Computed values

Crystal & Symmetry & System & Theory & E$_{f}$ [eV] \\
\hline
Zr$_{3}$Ti$_{3}$Ge$_{2}$P & P$\bar{6}$2m & neutral V$_{Ge}$, 27-atom cell, from the pure elements & DFT-PBEsol & 4.4 \\